DFT results

Formula  Symmetry  System  Functional  Result
monoclinic MgO₈W₂Zn  P2  -  r2SCAN+rVV10  volume 11 Å³/atom
triclinic NaO₁₃V₈  P1  -  r2SCAN meta-GGA  largest local magnetic moment (spin contribution) 1.810 Bohr magnetons
monoclinic GaSn₁₁  Cm  biaxially strained by -0.8% in the (001) plane  MACE-MPA-0 (machine-learned potential)  energy relative to the unstrained structure 0.809 meV atom⁻¹; average in-plane stress (tensile positive) -0.616 GPa
tetragonal InKTe₂  I4/mcm  biaxially strained by +3% in the (110) plane  DFT (PBE)  strain along the (110) plane normal -1.526 %